Simulation summary

[r2SCAN on HSE06 geometries] cubic boron nitride (BN) [#216], C substituting for N paired with a B vacancy defect, charge -1, spin 1/2, about Cs symmetry, nucleus: N with 4 B at 1.55 to 1.59 Å, 2.48 Å from the atom with the most spin, mean of 2 alike: quadrupole coupling eQVzz/h of ¹⁴N = 0.05 MHz, net spin on the atom (in its Voronoi cell) = 0.028 electrons
[r2SCAN on HSE06 geometries] wurtzite AlN [P63mc], B on Al's site next to C on N's site, charge 0, spin 1/2, about C1 symmetry, nucleus: N with 1 B at 1.66 Å and 3 Al at 1.91 to 1.92 Å, 2.66 Å from the atom with the most spin: quadrupole coupling eQVzz/h of ¹⁴N = 1.54 MHz, net spin on the atom (in its Voronoi cell) = 0.040 electrons
[r2SCAN on HSE06 geometries] beta-trisilicon tetranitride, interstitial Rh atom, charge 0, spin 1/2, about C1 symmetry, nucleus: N with 3 Si at 1.75 Å and 1 Rh at 2.38 Å, 2.38 Å from the atom with the most spin: quadrupole coupling eQVzz/h of ¹⁴N = -1.41 MHz, net spin on the atom (in its Voronoi cell) = 0.025 electrons
[r2SCAN on HSE06 geometries] gallium mononitride (GaN), Ag substituting for Ga, charge +1, spin 3/2, about C3v symmetry, nucleus: N with 3 Ga at 1.95 to 1.96 Å and 1 Ag at 2.14 Å, 2.14 Å from the atom with the most spin, mean of 4 alike: quadrupole coupling eQVzz/h of ¹⁴N = 2.18 MHz, net spin on the atom (in its Voronoi cell) = 0.464 electrons